Calculated properties

Task: estimate the LC-ωPBE-D3(BJ)/SMD//B3LYP-D4 result for aqueous-phase rupture of the Zr–N linkage in ZrF₃-NH₂, a molecular model of surface-oxidised zirconium nitride, by water alone (hydrolysis pathway, in pure water, 3 extra water molecules treated explicitly) (remark: this method missed its lab check; includes the metal's uptake of water; the metal may hold too few waters).
Answer: ΔG(separated reactants → reactant complex) at 25 °C -149.2 kJ/mol, ΔGTS relative to the free reactants for Zr–N bond scission at 25 °C -96.3 kJ/mol and Gibbs free energy of the product complex relative to the separated reactants at 25 °C -146.4 kJ/mol